Calculated properties

ZrIrGa2 [Cmcm], (010) surface, 9.7 Å film by HSE06 (remark: doubtful: it includes the strain energy of another functional's geometry) -> surface energy per unit area 1.8 J/m²
ordered K1.75Li0.25O [P-43m] by PBEsol+D3(BJ) (remark: doubtful: it includes the strain energy of another functional's geometry) -> formation energy -1.2 eV per atom
ordered Ti2CS0.5Se0.5 [P-6m2], F_S defect, 1 out of 4 by HSE06 -> substitution energy E_sub -0.4 eV
YbAu2Si2 [I4/mmm], (100) surface, 10.6 Å film by HSE06 -> work function Φ 4.4 eV